First-principles data

monoclinic Fe₅Ga (space group No. 12); r²SCAN; a-axis lattice constant 8.595 Å; b 4.076 Å; c lattice constant 5.017 Å; theoretical density 8.081 g cm⁻³; average nearest-neighbor distance ⟨d_NN⟩ 2.459 Å; β (conventional cell) 125.3 °
cubic MnRuRhGe (space group No. 216); HSE12; V/N 13.6 Å³ per atom
tetragonal KCd₂InSe₄ (space group No. 121), +3% biaxial strain in the (001) plane; WC (remark: doubtful: it relaxed to a cell whose proportions differ from the given one's by over 8%); V/N 28.9 Å³ per atom
hexagonal ScZn₂ (space group No. 191); optB88-vdW (remark: doubtful: it includes the strain energy of another functional's geometry); formation enthalpy -0.41 eV per atom
orthorhombic TiCuZnAl (space group No. 47); GGA-PBEsol; incompressibility 126 GPa
orthorhombic CaPd₂Pb (space group No. 71); GGA-PBEsol; theoretical band gap E_g 0.00 eV
rhombohedral Ge₄SSe₃ (space group No. 166); PET-MAD-S 1.6 (machine-learned potential); lowest zone-center optical phonon frequency (negative if imaginary) -117.6 cm^-1
tetragonal Ga₄NAs₂Bi (space group No. 121); r²SCAN; V/N 20.9 Å³ per atom